[ωB97M-V//ωB97X-D3(BJ)] InBr2⁻ formation by gas-phase elimination of atomic I from InBr2I⁻ (remark: not checked against measurements): dissociation energy at 0 K = 1.66 eV
[r²SCAN] amorphous 2:3:1 indium-gallium-zinc oxide, O atom (bonded to 2 In and 1 Ga; 3.54 Å from the defect) at interstitial H (charge -1; as a hydroxyl; nearest metals Ga at 2.5 Å, Ga at 2.7 Å, In at 2.8 Å, In at 3.0 Å and Ga at 3.2 Å) (remark: not checked against measurements; a learned potential made the glass; it may ionize in a larger cell; metals trap two of the electrons, and in HSE06 such forms are almost never as stable as charge +1; without the cell's charged background, about 0.2 eV higher per unit of positive charge; with the core hole its sign may differ): initial-state O 1s binding-energy shift (relative to its element's mean in the defect-free film) = -0.58 eV, initial-state O 1s binding-energy shift (relative to the same atom without the defect) = -0.31 eV